Calculations on the homogeneous gas reaction in which Ta(C2H5)(CH3)3Cl and Zn(C2H5)2 swap ligands to yield Ta(C2H5)2(CH3)3 and Zn(C2H5)Cl with transition-state theory with Eckart tunneling on PBE0-D3(BJ)//ωB97X-D3(BJ) (remark: not checked against measurements) yield a base-10 logarithm of the limiting high-pressure rate constant k_∞ in cm³ molecule⁻¹ s⁻¹ at 100 °C of -23.0, a base-10 logarithm of the limiting high-pressure rate constant k_∞ in cm³ molecule⁻¹ s⁻¹ at 200 °C of -22.0, a base-10 logarithm of the limiting high-pressure rate constant k_∞ in cm³ molecule⁻¹ s⁻¹ at 300 °C of -21.4 and a base-10 logarithm of the limiting high-pressure rate constant k_∞ in cm³ molecule⁻¹ s⁻¹ at 400 °C of -20.9. With DFT-r2SCAN, we obtain for interstitial W in organosilicate glass (SiCOH) with a CH3/Si ratio of 2/3 (net charge 0, mean of per-cell minimum-energy sites) (remark: not checked against measurements; the glass is a bond-switching model) a solution energy relative to bulk W of 4.97 eV and a solution energy relative to a free tungsten atom of -2.96 eV. With PBE0-D3(BJ)/SMD//B3LYP-D4 with 12 explicit outer waters, we obtain for the aqueous half-reaction [Ru(HO2)3(H2O)3]⁺ + e⁻ ⇌ [Ru(HO2)3(H2O)3] (ligand, in any protonation state: peroxide) (remark: the method's mean absolute error on like measurements is 0.19 V) a standard electrode potential relative to the standard hydrogen electrode (SHE) of 0.77 V. With LAK on r2SCAN geometries, we obtain for an H atom (neighbours Ga at 1.69 Å (which has 3 O), Zn at 1.83 Å (4 O); nearest O at 2.60 and 2.81 Å) at an O vacancy holding one H (charge 0; as H on metal; the missing O was bonded to 1 Ga and 2 Zn; nearest metals Ga at 1.7 Å, Zn at 2.0 Å, Zn at 2.1 Å, Ga at 2.9 Å and Zn at 3.3 Å) in amorphous gallium-zinc oxide (1:1 Ga:Zn) (remark: a learned potential made the glass; it may ionize in a larger cell; this form is never the stable one in HSE06) a s-projected atomic spin population (PAW sphere) of 0.028 electrons. With LC-ωPBE-D3(BJ)/SMD//B3LYP-D4, we obtain for the aqueous Zr(OH)3-OZr(OH)3 + F⁻ reaction (Zr–O cleavage, ZrO2 cluster model) (1 extra explicit water, etchant concentration 1 mol dm⁻³, route on which the metal binds the new group first) (remark: this method missed its lab check; the metal has fewer neighbors than in many solids, so may react far more easily than its film; the metal may hold too few waters; with so few waters the barrier may be far off; ωB97M-V's barriers on metals are below measured ones; forms with a further bridge, which can be much lower, were left out) a maximum Gibbs energy rise from the reactants or any minimum to a later transition state at 25 °C of 61.6 kJ mol⁻¹ and a per-bond log10 TST rate (rate in s⁻¹) for 1 M etchant at T = 25 °C of 2.0. With ωB97M-V/SMD//B3LYP-D4 with no outer waters, we obtain for the aqueous conversion of [Ce(C6H5O3)(H2O)6]²⁺ (dodecahedral, doublet, ligand bound by 1 carbonyl O and 1 phenolic O) to [Ce(C6H5O3)(H2O)7]²⁺ (capped square antiprismatic, doublet, ligand bound by 1 carbonyl O and 1 phenolic O) (balanced by liquid water; ligand, in any protonation state: maltolate) (remark: not checked against measurements) a change in standard Gibbs free energy at 25 °C of 3.2 kJ mol⁻¹. With LDA on r2SCAN+rVV10 geometries, we obtain for a ferroelectric Pca2_1 ZrO2(001) film sandwiched between W(110) electrodes under short-circuit conditions (8 cation planes thick, bcc W strained to fit the film, abrupt single-domain model, polarization counted from cubic fluorite, with 1 O added for each outermost cation at its top interface, polarized toward the top interface) (remark: the same calculation in HSE06 missed its lab check) an electron barrier height for polarization directed away from the interface of 1.24 eV, a Φ_n (P pointing toward the interface) of 1.05 eV, a hole barrier height for polarization directed away from the interface of 2.56 eV and a Schottky barrier for holes Φ_Bp (P toward the contact) of 2.75 eV. Calculations on the dissociation of adsorbed ScBr3 into adsorbed ScBr2 and Br on Al/Sc-terminated Al3Sc(111) at a preadsorbed Sc coverage of 10.3 nm⁻² (supercell area of 1.16 nm²) with optB88-vdW//rev-vdW-DF2 (remark: the same calculation in rev-vdW-DF2 missed its lab check on clean surfaces' barriers) yield a saddle-point energy with respect to the gaseous reactant of -4.13 eV and a transition-state destabilization relative to the clean surface, both energies referenced to the gas (positive = less stable) of -1.65 eV. Calculations on an O atom (bonded to 2 Ga and 1 Zn; 2.89 Å from the defect) at an O vacancy (charge +2; the missing O was bonded to 3 Ga; nearest metals Ga at 2.0 Å, Ga at 2.1 Å, Ga at 2.7 Å, Ga at 2.9 Å and Ga at 3.3 Å) in amorphous Ga-Zn oxide (Ga:Zn = 5:1) with DFT-r2SCAN (remark: such values missed their lab check; a learned potential made the glass; includes a lasting rearrangement of the glass) yield a C_Q(¹⁷O) of 6.07 MHz and an asymmetry parameter η of the electric field gradient tensor of 0.59. With PBEsol on r2SCAN geometries, we obtain for an additional antimony atom in the amorphous Ni50Ta50 matrix (starting positions at the largest voids, after relaxation, mean over sites) (remark: not checked against measurements; a learned potential made the glass) a solution energy relative to bulk Sb of 0.52 eV. Calculations on gaseous InH3(OH2) (name: aquatrihydridoindium) with binary-encounter-Bethe (BEB) theory on Hartree-Fock orbitals with an ωB97M-V threshold (remark: this method missed its lab check) yield a peak total electron-impact ionisation cross-section of 7.82 Å². Calculations on the reaction In-O + HBr → In-Br + H-O of one molecule with one In-O bond in amorphous In2O3 (at one 2.24 Å bond picked as typical, with the attacked In bonded to 6 O, and the leaving O to 4 In at angles of 90°, 110° and 167° to the bond) with r2SCAN+rVV10 (remark: a learned potential made the glass; the molecule falls apart with no barrier) yield a calculated zone-center band gap of the reacted supercell of 1.12 eV. Calculations on the surface reaction SiCl4* → SiCl3* + Cl* on silicon-terminated NiSi2(111) precovered with 5.2 CH2CHCH2/nm² (supercell area of 1.15 nm²) with harmonic transition-state theory on RPBE//rev-vdW-DF2 (remark: the surface itself rearranges; the layer has a lower arrangement that the search missed; the search may have missed a lower arrangement of the layer; the barrier may be too low, as DFT didn't follow the whole path; may be too fast, as any rise to the separated fragments isn't counted; the reactant is unbound in this method, so this means little) yield a log₁₀ of the forward rate constant k_f (s⁻¹) at 200 °C of -17.2, a log₁₀ of the forward rate constant k_f (s⁻¹) at 300 °C of -11.9 and a log₁₀ of the forward rate constant k_f (s⁻¹) at 400 °C of -8.2. With DFT-r2SCAN, we obtain for interstitial O near the interface of amorphous Al2O3 on amorphous SiO2 (2.0 Å into the amorphous Al2O3 from interface 1, bonded to 3 Al at charge +2, bonded to 4 Al at charge -2) (remark: one site in one model; a metastable level in HSE06; the glass itself may hold the carrier; includes a wider rearrangement of the stack; not converged with the cell's size; an unsure charge correction; the same calculation in HSE06 missed its lab check) a (-1/-2) charge transition level above the a-Al2O3 VBM of 0.04 eV. With DD-r2SCAN, we obtain for a pair made of a N substitutional on O and a vacancy on the Ga sublattice (NO–VGa) in beta-Ga2O3 (C2/m, monoclinic) (mean bond lengths 1.84 Å to the 4 O neighbours of the Ga site and 1.87 Å to the 3 Ga neighbours of the O site, net magnetization 1 μB at charge -1 and 0 μB at charge -2, metastable configuration of charge -2) (remark: one charge is never the lowest (negative U); such values missed their lab check) a Franck-Condon photoionization energy for electron release from charge -2 of 2.76 eV. With r2SCAN+rVV10, we obtain for a shorted capacitor of wurtzite Zn0.67Mg0.33O (0001) between Al-ended IrAl(001) electrodes (8 cation planes thick, ordered alloy with zigzag chains of the rarer cation, CsCl-type IrAl strained to fit the film, single domain) (remark: this method missed its lab check; the electrode is strained by up to 6.2%; an interface reacted; a band edge is near the Fermi level in r2SCAN+rVV10, so carriers may spill into the film; includes any change in the interface's bonding) an electron barrier with polarization pointing away from the electrode minus that with it pointing toward the electrode of -0.67 eV and a λ_eff of -0.034 Å. With DFT-HSE06, we obtain for a Pb substitutional on Zn (PbZn) in ZnO (lowest-energy configuration for each charge state) (remark: not checked against measurements) a Fermi level above E_V at which the stable charge state changes between +2 and +1, for a hydrostatic volume change of -1.5% of 1.042 eV, a Fermi level above E_V at which the stable charge state changes between +2 and +1, for a hydrostatic volume change of +1.5% of 1.076 eV, a defect level E(+2/+1) − E_v, (001) biaxial strain of -2% of 0.956 eV, a defect level E(+2/+1) − E_v, (001) biaxial strain of +2% of 1.172 eV, an ε(+2/+1) − E_VBM under [100] uniaxial stress at -1% strain of 1.026 eV and an ε(+2/+1) − E_VBM under [100] uniaxial stress at +1% strain of 1.057 eV. Calculations on the reaction Br(g) → Br(surface) on clean Mo(211) surface after uptake of 4.1 Br atoms/nm² (0.97 nm² supercell) with RPBE//r2SCAN+rVV10 (remark: r2SCAN+rVV10 missed its lab check; r2SCAN+rVV10's magnetism here may be an artefact) yield a mean energy of reaction for building up this coverage from zero of -3.81 eV. With r2SCAN+rVV10, we obtain for the band of the C-C stretch of CH bonded to two C and Pt (mixed with the bend of CH bonded to two C and Pt; C-C stretch of CH3 bonded to C; the 3rd highest in wavenumber of 3 such; one mode per cell) at the reacting site after the step Pt(MeCp)Me3 → Pt(MeCp)Me2* + Me* on Ru(0001), with a quarter layer of O in hcp hollows (2×2) (1.0 nm² cell) (remark: such values missed their lab check in r2SCAN+rVV10; the product may have lower forms) a harmonic frequency of 1256 1/cm. Calculations on a pair made of a Cl substitutional on O and a Si substitutional on Al (ClO–SiAl) in corundum (Al2O3) (charge -1, spin 1/2, about C1 symmetry, nucleus: O with 3 Al at 1.83 to 1.94 Å and 1 Si at 1.84 Å, 1.84 Å from the atom with the most spin) with r2SCAN on HSE06 geometries (remark: in a test radical the isotropic part was over 25% off the all-electron value) yield an isotropic ¹⁷O hyperfine constant A_iso of -61.1 MHz and an anisotropic ¹⁷O hyperfine coupling constant b (A∥ = a + 2b) of -9.72 MHz. With ωB97X-D3(BJ), we obtain for the pre-reaction complex of the gas-phase protolysis IrCl(CO)3 + H2O2 → Ir(OOH)(CO)3 + HCl (spin-zero state) an iridium–chlorine distance for the bond that the reaction cleaves of 2.34 Å, a bond order (Mayer) of the Ir–Cl bond broken on going from reactants to products of 0.68, a hydrogen–oxygen distance for the bond that the reaction cleaves of 0.98 Å, a bond order (Mayer) of the H–O bond broken on going from reactants to products of 0.93, an Ir-O bond distance (bond that forms during the reaction) of 3.55 Å and an Ir-O Mayer bond order (bond formed by the reaction) of 0.03. Calculations on a surface Al atom (bonded to 3 N and F; 1.8 Å below the adsorbate-free surface's top heavy atom) beside intact adsorbed HF on AlN(0001) with 75% F coverage relative to the top-layer Al sites (adsorbed at a surface density of 1.00 × 10¹⁴ per cm²) with HSE06 ΔSCF on r2SCAN+rVV10 geometries (remark: its lab check passed, but had no case like this; the slab has an unscreened polarization field; partly dissociated, with a bond stretched by over 18%; the slab's own field lowers the top's lines by roughly 0.55 eV against the substrate's; its calibration, in a metal, may not carry over; a bond of the surface opens) yield an Al 2p3/2 core ionization energy (relative to the vacuum level of the surface with no adsorbate, calibrated using one experimental peak) of 81.07 eV. With r2SCAN+rVV10, we obtain for a surface Co atom (bonded to 9 Co, and to C of the adsorbate; 0.1 Å above the adsorbate-free surface's top heavy atom; one of 3 alike) beside the adsorbed product of the step Mo(CO)6 → Mo(CO)5* + CO* on adsorbate-free Co(0001) (adsorbed at a surface density of 1.19 × 10¹⁴ per cm²) (remark: the product may have lower forms) a d_min(Co–Co) of 2.42 Å, a Co-Co bond length (max) of 2.47 Å and a r(Co_surf–C_ads) of 1.97 Å. With PBEsol at r2SCAN's lattice, we obtain for a pair made of a Si substitutional on Hf and a vacancy on the Hf sublattice (SiHf–VHf) in HfZrO4 (Pc, monoclinic) (polar orthorhombic phase, Hf and Zr in alternate (001) planes, charge -4, C1 symmetry, local vibrational mode: the highest of 3, mainly a stretch of O-Si) (remark: its lab check passed, but had no case like this) a harmonic vibrational frequency of 1016 1/cm.